{"formula": "rock-salt YSb", "sg": "Fm-3m", "xc": "rVV10", "isotropic shear modulus [GPa]": 35.9, "isotropic Young's modulus [GPa]": 89.7, "isotropic Poisson's ratio": 0.249, "elastic constant C11 [GPa]": 143, "elastic constant C12 [GPa]": 17.8, "elastic constant C13 [GPa]": 17.8}